Al₅Mn [Pmma] | DFT-r2SCAN | paramagnetic Curie temperature θp: 183 K
RuMg₃Sc₄ [P4/mmm] | DFT-r2SCAN | CIELAB lightness L*: 77 | color coordinate a*: 1 | CIELAB yellow-blue coordinate b*: 3 | CIELAB chroma C*: 3
Zn₈Au₃Cu₃ [P1̄] | DFT-r2SCAN | Fermi-level density of states g(EF) in the presence of SOC: 0.26 per eV per atom
Ta₃MgS₆ [P6₃22] | DFT-r2SCAN | magnitude of the S quadrupole coupling constant: 3.46 MHz | S NQR frequency ν_NQR (highest line): 1.97 MHz
HgAu₂Ba₂H₆ [C2/m] | DFT-r2SCAN | hole eff. mass (14° from bc-plane normal): 0.40 m₀ | valence-band hole effective mass at an angle of 14° to c: 0.66 m₀ | mh* along b: 2.6 m₀
Y2CuGe2 [C2/m] | DFT-r2SCAN | intraband plasma frequency: 2.45 eV | Fermi velocity vF (rms): 3.22 ×10⁵ m/s | ρ·λ: 30.7 ×10⁻¹⁶ Ω m² | minimum plasma energy ħω_p: 2.10 eV | maximum plasma frequency: 2.71 eV | product of bulk resistivity and mean free path (ρ0λ) along the optimal axis: 26.8 ×10⁻¹⁶ Ω m²
W₃Hf₂Si₄ [P2₁/c] | DFT-r2SCAN | ρλ product along the least favorable axis: 20.5 ×10⁻¹⁶ Ω m²
V₃O₄F₂ [C2/m] | r2SCAN+U | opposite-spin valence band edge below the VBM: 0.41 eV | opposite-spin conduction band edge above the CBM: 0.43 eV